| Compound | Space group | Case | Method | Remark | Result | expt. |
|---|---|---|---|---|---|---|
| yttrium lutetium chloride (YLuCl₆) | - | two-dimensional (2D) nanosheet, biaxially strained in plane by +1.5% | PET-OMat-S (machine-learned potential) | - | lowest zone-center optical phonon frequency (negative if imaginary) 54.35 cm^-1 | - |
| tetragonal rubidium silver sulfide (RbAgS) | I4/mmm, No. 139 | - | SevenNet-0+D3(BJ) (machine-learned potential) | - | lowest zone-center optical phonon frequency (negative if imaginary) 10.41 cm^-1 | - |
| orthorhombic B₃PAs₂ | Imm2, No. 44 | - | rev-vdW-DF2 | - | lowest zone-center optical phonon frequency (negative if imaginary) 181.6 cm^-1 | - |
| orthorhombic Al₄PAs₃ | Pmm2, No. 25 | - | LAK | - | lowest zone-center optical phonon frequency (negative if imaginary) 100.9 cm^-1 | - |
| Ti | P6/mmm | - | DFT (PBEsol) | - | lowest zone-center optical phonon frequency (negative if imaginary) 139.1 cm^-1 | - |
| orthorhombic magnesium aluminum oxide (MgAl₂O₄) | Imma, No. 74 | under biaxial strain of +1.2% in the (010) plane | PET-OMat-S (machine-learned potential) | - | lowest zone-center optical phonon frequency (negative if imaginary) 218.3 cm^-1 | - |
| CdHgI4 | P-4m2 | - | PET-OMat-S+D3(BJ) (machine-learned potential) | - | lowest zone-center optical phonon frequency (negative if imaginary) 16.18 cm^-1 | - |
| ZrSiO4 | F-43m | - | DFT (PBEsol) | - | lowest zone-center optical phonon frequency (negative if imaginary) 48.66 cm^-1; one-third of the trace of the high-frequency dielectric tensor 2.317; static refractive index n(0) averaged over directions 1.522; birefringence Δn (n_e − n_o) 0.000 | ZrSiO4 (phase not stated): electronic permittivity 3.8 (from refractive index squared); ZrSiO4 (zircon, I41/amd): refractive index 1.96 (at 589 nm, average over directions), size of the birefringence 0.059 (at 589 nm) |
| Al4TeSe2S | P3m1 | +0.75% shear strain between [1-100] and [0001] | PBE+D3(BJ) | - | lowest zone-center optical phonon frequency (negative if imaginary) 23.20 cm^-1 | - |
| orthorhombic titanium tungsten silicide (Ti₃WSi₄) | Pmmm, No. 47 | - | PET-OMAD-S (machine-learned potential) | - | lowest zone-center optical phonon frequency (negative if imaginary) -63.45 cm^-1 | - |
| monoclinic yttrium scandium aluminum nitride (YSc₃AlN₅) | Cm, No. 8 | - | PET-OMAD-S (machine-learned potential) | - | lowest zone-center optical phonon frequency (negative if imaginary) 139.9 cm^-1 | - |
| Be3Cd2Zn2Te7 | R3m | - | MACE-MPA-0+D3(BJ) (machine-learned potential) | - | lowest zone-center optical phonon frequency (negative if imaginary) 17.08 cm^-1 | - |
| orthorhombic titanium tantalum ruthenium germanide (Ti₂TaRu₃Ge₃) | Amm2, No. 38 | - | PET-OMat-S (machine-learned potential) | - | lowest zone-center optical phonon frequency (negative if imaginary) -32.13 cm^-1 | - |
| orthorhombic titanium nickel silicide (TiNiSi₄) | Amm2, No. 38 | - | SevenNet-l3i5 (machine-learned potential) | - | lowest zone-center optical phonon frequency (negative if imaginary) 30.73 cm^-1 | - |
| rock-salt CsBr | Fm-3m | -4.5% biaxial strain in the (001) plane, other dimensions held | r2SCAN meta-GGA | - | lowest zone-center optical phonon frequency (negative if imaginary) 68.26 cm^-1 | - |
| monoclinic PdCo₃GeSi₃ | Pm, No. 6 | - | SevenNet-l3i5 (machine-learned potential) | doubtful: it relaxed to a cell whose proportions differ from the given one's by over 8% | lowest zone-center optical phonon frequency (negative if imaginary) 100.8 cm^-1 | - |
| trigonal Al₃PAsSb | P3m1, No. 156 | uniaxial strain ∥ [11-20]: +2% | PET-OMAD-S+D3(BJ) (machine-learned potential) | - | lowest zone-center optical phonon frequency (negative if imaginary) 48.34 cm^-1 | - |
| cubic Sc₃BSn | Pm-3m, No. 221 | uniaxial strain ∥ [111]: +2% | DFT (PBE) | - | lowest zone-center optical phonon frequency (negative if imaginary) 113.6 cm^-1 | - |
| rutile SnO₂ | P4₂/mnm, No. 136 | - | PET-OMat-S (machine-learned potential) | - | lowest zone-center optical phonon frequency (negative if imaginary) 19.30 cm^-1 | - |
| trigonal HfSiC₂ | P3m1, No. 156 | - | PET-OMat-S (machine-learned potential) | - | lowest zone-center optical phonon frequency (negative if imaginary) 38.15 cm^-1 | - |
| tetragonal Zr₂Ga₃Al₃ intermetallic | P-4m2, No. 115 | - | PET-OMAD-S (machine-learned potential) | - | lowest zone-center optical phonon frequency (negative if imaginary) 108.4 cm^-1 | - |
| trigonal scandium copper gallium oxide (ScCu₂GaO₄) | P-3m1, No. 164 | under biaxial strain of -1.5% in the (0001) plane | DFT (PBE) | - | lowest zone-center optical phonon frequency (negative if imaginary) 53.06 cm^-1 | - |
| NbVN2 | Pmm2 | - | DFT (PBE) | - | lowest zone-center optical phonon frequency (negative if imaginary) 255.3 cm^-1 | - |
| Mg2SSe | P4/mmm | -0.75% uniaxial strain along [110] | r2SCAN meta-GGA | - | lowest zone-center optical phonon frequency (negative if imaginary) 105.1 cm^-1 | - |